DFT results

| formula | case | functional | remark | Mo-F distance in the transition state (breaking bond) [Å] | F-Zn distance in the transition state (forming bond) [Å] | magnitude of the transition state's imaginary frequency (rigid slab) [cm-1] | net Bader charge on the adsorbate in the transition state [e] | zero-point correction to the forward barrier [eV] |
|---|---|---|---|---|---|---|---|---|
| Langmuir–Hinshelwood step MoF$_{6}$* + Zn* → MoF$_{5}$* + ZnF* on the (110) surface of Mo precovered with 14.3 Zn per nm² | periodic surface cell of 1.12 square nanometres | rev-vdW-DF2 | the barrier may be too low, as DFT didn't follow the whole path; DFT didn't follow the whole path | 2.62 | 2.11 | 86 | -1.27 | 0.00 |